[r2SCAN] Cu₂Ge (I4/mmm, tetragonal): nearest neighbours (Cu–Ge) = 2.49 Å
[r2SCAN] Pt₇Zn (Fm3̄m, cubic): states at the Fermi level per eV per atom of its element (Pt 5d) = 1.22, states at the Fermi level per eV per atom of its element (Zn 3d) = 0.006
[HSE06] Cd₂F₆LiNa (R3, rhombohedral): calculated least direct gap = 5.76 eV, calculated band gap with spin-orbit coupling = 5.74 eV
[HSE06] INa₃Ni₃O₈ (R3̄m, rhombohedral): calculated band gap = 2.5 eV